First-principles data

compound	case	functional	remark	quadrupole coupling C_Q of ⁶⁷Zn [MHz]
amorphous In-Zn-O with In:Zn = 1:5	Zn atom (bonded to 4 O at 1.94 to 1.98 Å) (the lower in coupling of 2 such), defect-free quenched configuration #1	r²SCAN with semicore states	such values missed their lab check; a learned potential made the glass	-13.2